ordered AgIn0.25Ga0.25Al0.5S2 in Amm2 by DFT-HSE06 => density 4.337 g/cm³, mean distance to the nearest neighbour 2.356 Å, lattice constant a 7.613 Å, lattice constant b 7.607 Å, lattice constant c 12.25 Å, mean distance from the Ag site to its 4 nearest neighbours 2.567 Å
mercury cobalt sulfide (HgCoS2) in R-3m by DFT-PBEsol => density 7.574 g/cm³, mean distance to the nearest neighbour 2.308 Å, lattice constant a 3.340 Å, lattice constant c 22.04 Å
Au8Sn3 in C2/m by DFT-PBEsol => density 15.34 g/cm³, mean distance to the nearest neighbour 2.818 Å, lattice constant a 9.159 Å, lattice constant b 3.726 Å, lattice constant c 12.30 Å, β of the conventional cell 95.02 °
GeI2 in P63mc by r2SCAN+rVV10 => density 5.071 g/cm³, mean distance to the nearest neighbour 3.001 Å, lattice constant a 4.222 Å, lattice constant c 13.85 Å, mean distance from the I site to its 3 nearest neighbours 3.001 Å; vs experiment: c = 13.33 Å (Cd(OH)Cl type (C27))
Li4Cu3 in I4/mmm by DFT-PBEsol => density 3.797 g/cm³, mean distance to the nearest neighbour 2.573 Å, lattice constant a 2.606 Å, lattice constant c 28.14 Å, mean distance from the Li site to its 14 nearest neighbours 2.897 Å
ordered TaGa0.75Al0.25 in Pmm2 by DFT-r2SCAN => density 12.27 g/cm³, mean distance to the nearest neighbour 2.524 Å, lattice constant a 3.473 Å, lattice constant b 3.763 Å, lattice constant c 9.939 Å, mean distance from the Ta site to its 7 nearest neighbours 2.745 Å
intermetallic NiPtCuAl3 in Pmm2 by DFT-PBEsol => density 6.957 g/cm³, mean distance to the nearest neighbour 2.460 Å, lattice constant a 4.194 Å, lattice constant b 4.204 Å, lattice constant c 5.391 Å, mean distance from the Ni site to its 10 nearest neighbours 2.726 Å
PdGa2Br4Cl2 in I4/mmm by DFT-PBEsol => density 4.614 g/cm³, mean distance to the nearest neighbour 2.611 Å, lattice constant a 7.066 Å, lattice constant c 9.174 Å, mean distance from the Ga site to its 12 nearest neighbours 3.439 Å
intermetallic HfCr4Al3 in P4/mmm by DFT-PBEsol => density 6.764 g/cm³, mean distance to the nearest neighbour 2.633 Å, lattice constant a 3.066 Å, lattice constant c 12.20 Å, mean distance from the Hf site to its 14 nearest neighbours 2.885 Å
SnReSSe3 in Pm by r2SCAN+rVV10 => density 6.946 g/cm³, mean distance to the nearest neighbour 2.494 Å, lattice constant a 5.668 Å, lattice constant b 3.640 Å, lattice constant c 6.651 Å, β of the conventional cell 91.12 °
intermetallic TaW4Ru4 in I4/mmm by DFT-r2SCAN => density 15.86 g/cm³, mean distance to the nearest neighbour 2.644 Å, lattice constant a 9.433 Å, lattice constant c 3.107 Å, mean distance from the Ru site to its 8 nearest neighbours 2.748 Å
intermetallic Ca4NiAg3 in Pmm2 by DFT-PBEsol => density 4.573 g/cm³, mean distance to the nearest neighbour 2.856 Å, lattice constant a 4.060 Å, lattice constant b 4.451 Å, lattice constant c 10.90 Å, mean distance from the Ag site to its 2 nearest neighbours 2.715 Å
Cu2Mn2TeO6 in C2/m by DFT-r2SCAN (remark: not the ground state) => density 5.005 g/cm³, mean distance to the nearest neighbour 1.888 Å, lattice constant a 5.795 Å, lattice constant b 9.202 Å, lattice constant c 5.925 Å, β of the conventional cell 104.7 °
intermetallic Cu5Zn4Pb in P4/mmm by DFT-r2SCAN => density 9.274 g/cm³, mean distance to the nearest neighbour 2.585 Å, lattice constant a 3.040 Å, lattice constant c 15.24 Å, mean distance from the Pb site to its 14 nearest neighbours 3.117 Å
lanthanum manganese antimonide (LaMnSb2) in P4/nmm by DFT-PBEsol => density 7.356 g/cm³, mean distance to the nearest neighbour 2.920 Å, lattice constant a 4.304 Å, lattice constant c 10.66 Å, mean distance from the La site to its 12 nearest neighbours 3.374 Å
ordered Al0.5Ga0.5SbO4 in Cm by DFT-r2SCAN => density 5.355 g/cm³, mean distance to the nearest neighbour 1.880 Å, lattice constant a 12.30 Å, lattice constant b 3.850 Å, lattice constant c 6.419 Å, β of the conventional cell 107.2 °